DFT results

At the TASK level, an interfacial O-vacancy–NH complex at the monoclinic HfO2(001)/amorphous SiO2 interface (located in the monoclinic-phase HfO2, 0.7 Å off interface #1) (remark: one site in one model; the same calculation in HSE06 missed its lab check) shows a thermodynamic transition level ε(+2/0) referenced to the valence band maximum of monoclinic HfO2 of 1.49 eV.